Calculated properties

| crystal | system | functional | remark | log10 of the prefactor of the reaction from the adsorbed state in s⁻¹ at 250 °C | log10 of the forward rate constant from the adsorbed state (s⁻¹) at 250 °C |
|---|---|---|---|---|---|
| OH-terminated amorphous SiO2 (4.1 OH nm⁻²) | reaction O-[C4H12NSi]* + Ru(acac)3 → O-Ru(acac)2* + [C4H12NSi]acac (Ru(acac)3 = tris(acetylacetonato)ruthenium) at a full inhibitor layer of bis(dimethylamino)dimethylsilane (bound by SiMe2(NMe2)2 + H* → SiC4H12N* + C2H7N; 2.1 per nm²), 10 Pa gas pressure, 1.45 nm² cell | transition-state theory on r2SCAN+rVV10 | not checked against measurements; a higher saddle may lie on the way; crowded by its periodic images; one patch of a glass that a learned potential made; the slab has a lower form; with estimated vibrations | 10.5 | -24.3 |